Computed values

formula; space group; case; functional; remark; result; lab value
CdLi2O4Si; Pmn2_1, orthorhombic; -; r²SCAN; -; calculated band gap of the nonpolar reference structure 3.20 eV; -
hexagonal La2O3; P-3m1; Ir on La's site; r2SCAN with HSE06 band edges; -; "zero-phonon transition energy for hole capture by the q = -1 defect 2.75 eV; relaxation energy E_rel (hole capture, initial charge -1) 0.90 eV; average vibrational quantum for hole capture by a center of charge -1 60 meV; luminescence band maximum for radiative capture of a hole by the defect with charge -1 1.86 eV; 300 K emission peak width (FWHM) for capture of a VBM hole by the -1 charge state 0.60 eV"; -
AlIrMnPt; I-4m2, tetragonal; -; r²SCAN; -; "abs(C_Q) for Ir 313 MHz; highest zero-field quadrupole resonance frequency of the Ir nuclei 156 MHz; Pt-site V_zz 18.3 ×10²¹ V/m²; Pt-site field-gradient asymmetry parameter 0.00"; -
HfIn2S3; P2_1/m, monoclinic; -; HSE06+SOC; -; intrinsic S at T = 900 K (DOS scattering model) 7 uV/K; -
Y2Fe4Co13; R3m; -; r2SCAN+SOC; -; "magneto-crystalline anisotropy energy density K_MCA 0.36 MJ/m³; MAE 0.032 meV per magnetic atom; anisotropy field 0.59 T; dimensionless magnetic hardness (κ) 0.44; theoretical maximum energy product 441 kJ/m³"; -
AuIn4PtY2; Amm2, orthorhombic; gold-197 Mössbauer spectra; r²SCAN; -; "quadrupole splitting ΔE_Q of Au 1.25 mm/s; Au-site V_zz 11.4 ×10²¹ V/m²; Au-site field-gradient asymmetry parameter 0.44"; -
IrNiZr2; P2_1/m, monoclinic; -; r²SCAN; -; "Ir-site V_zz 24.6 ×10²¹ V/m²; Ir-site field-gradient asymmetry parameter 0.27"; -
Ba5In4Te4S7; Imm2; -; HSE06+SOC; -; undoped Seebeck coefficient at 900 K -672 uV/K; -
WO2(100)–Bi(0001) interface; -; -; r2SCAN+rVV10; -; "reversible work per unit area to separate the interface into two free surfaces 0.60 J m⁻²; work of adhesion (capped at twice the metal surface energy) 0.46 J m⁻²; wetting angle 0 °"; -
H3IrLu; Cmcm, orthorhombic; -; r²SCAN; -; visible transmittance T_vis at a film thickness of 10 nm 50 %; -
K2Co3S4; Fmmm; -; r2SCAN+SOC; -; "magneto-crystalline anisotropy energy density K_MCA 0.063 MJ/m³; MAE 0.024 meV per magnetic atom"; -
Ir6RhSc; Fm-3m, cubic; -; r²SCAN; -; "Ir-site V_zz 6.26 ×10²¹ V/m²; Ir-site field-gradient asymmetry parameter 0.95; abs(C_Q) for Ir 124 MHz; highest zero-field quadrupole resonance frequency of the Ir nuclei 70.4 MHz"; -
Ni3CuN; Pm-3m; -; r²SCAN; -; "spin-wave stiffness 889 meV Å²; exchange stiffness coefficient 7.5 pJ/m"; -
monoclinic strontium metaniobate; -; missing O atom (VO), site 4e at 0.25 0.14 0.37, in the growth that favours it most; r2SCAN with HSE06 band edges; further charges may be stable; formation energy ΔE_f with the Fermi level at the center of the bandgap -1.82 eV; -
WCo2Rh; Amm2; -; r2SCAN+SOC; -; "magneto-crystalline anisotropy energy density K_MCA 0.15 MJ/m³; MAE 0.024 meV per magnetic atom"; -
LaPtSn3; Cmmm, orthorhombic; -; r²SCAN; -; "Pt-site V_zz -6.85 ×10²¹ V/m²; Pt-site field-gradient asymmetry parameter 0.34"; -
LiCa2C3H; P4/mbm; C vacancy, site 2d at 0 0.5 0; HSE06; -; "charge-state transition level (-/2-) referenced to the VBM 1.83 eV; charge-state transition level (-/2-) under the CBM 0.16 eV"; -
RuSe2 (ruthenium diselenide); Pa-3, cubic; -; GW (G0W0 from r2SCAN); -; calculated band gap 0.75 eV; optical gap = 1.0 eV (298 K)
ordered Mg0.2Hg0.4Cd0.4Se; I-4m2, tetragonal; electron carriers; HSE06+SOC; -; thermoelectric power (TEP) at 600 K with doping of 1e+20 per cubic centimetre -38 uV/K; -
Sr2Zr7O16; R-3; N on O's site, site 6c at 0 0 0.43, in the growth that favours it most; r2SCAN with HSE06 band edges; further charges may be stable; formation energy in the +1 charge state with the Fermi level at the valence band maximum 0.03 eV; -
14H-silicon carbide; -; p-type carriers; HSE06+SOC; -; "thermoelectric power (TEP) at 600 K with doping of 1e+18 per cubic centimetre 691 uV/K; thermoelectric power (TEP) at 600 K with doping of 1e+19 per cubic centimetre 493 uV/K; thermoelectric power (TEP) at 600 K with doping of 1e+20 per cubic centimetre 297 uV/K; thermoelectric power (TEP) at 600 K with doping of 1e+21 per cubic centimetre 127 uV/K"; -
AuIrTa2; P4/mmm, tetragonal; gold-197 Mössbauer spectra; r²SCAN; -; "quadrupole splitting ΔE_Q of Au -2.60 mm/s; Au-site V_zz -24.5 ×10²¹ V/m²; Au-site field-gradient asymmetry parameter 0.00"; -
film of Pa-3 PtP2(100) on Pbca PdSe2(001); -; -; r2SCAN+rVV10 with HSE06 band edges; -; "valence band discontinuity ΔE_v (positive if higher in the film) -0.57 eV; conduction band discontinuity ΔE_c (positive if higher in the film) 0.56 eV"; -
HfTi2Ir3; P4/mmm; -; r²SCAN; -; "Hf-site V_zz -11.9 ×10²¹ V/m²; abs(C_Q) for Hf 974 MHz; highest zero-field quadrupole resonance frequency of the Hf nuclei 209 MHz"; -
film of Cmcm MgTi2O5(110) on I23 Bi12GeO20(100); -; -; r2SCAN+rVV10 with HSE06 band edges; -; conduction band discontinuity ΔE_c (positive if higher in the film) 0.83 eV; -
Au2PtSc5; Pbam, orthorhombic; gold-197 Mössbauer spectra; r²SCAN; -; "quadrupole splitting ΔE_Q of Au -3.68 mm/s; Au-site V_zz -31.9 ×10²¹ V/m²; Au-site field-gradient asymmetry parameter 0.74"; -
NiAs-type iron monoantimonide; -; -; r2SCAN+SOC; -; "orbital magnetic moment of antimony with spins along c 0.005 μB; orbital magnetic moment of iron with spins along [120] 0.096 μB; orbital magnetic moment of antimony with spins along [120] 0.003 μB"; -
B2CaPdPt6Sr2; R-3m, rhombohedral; -; r²SCAN; -; "Pt-site V_zz -21.5 ×10²¹ V/m²; Pt-site field-gradient asymmetry parameter 0.41; B-site V_zz -0.29 ×10²¹ V/m²; abs(C_Q) for B 0.285 MHz; highest zero-field quadrupole resonance frequency of the B nuclei 0.142 MHz"; -
Au2Pd3V2; P-1, triclinic; gold-197 Mössbauer spectra; r²SCAN; -; "quadrupole splitting ΔE_Q of Au 0.53 mm/s; Au-site V_zz 4.51 ×10²¹ V/m²; Au-site field-gradient asymmetry parameter 0.79"; -
Au2F8Zn; P2_1/c, monoclinic; substitutional Fe impurity at the Zn site (FeZn); r2SCAN with HSE06 band edges; -; charge-state transition level (+/0) under the CBM 1.48 eV; -
film of Pmc2_1 AlGaN2(010) [wurtzite (10-10)] on F-43m SiC(111)B; -; -; r2SCAN+rVV10 with HSE06 band edges; -; "valence band discontinuity ΔE_v (positive if higher in the film) -0.46 eV; conduction band discontinuity ΔE_c (positive if higher in the film) 1.71 eV"; -
CrEu3O6; Cmc2_1, orthorhombic; -; HSE06; -; calculated band gap 0.14 eV; -